Calculated properties

| Formula | Symmetry | Theory | Volume [Å³/atom] |
|---|---|---|---|
| monoclinic Y₃ScCu₄Si₄ | C2/m, #12 | BEEF-vdW | 18.1 |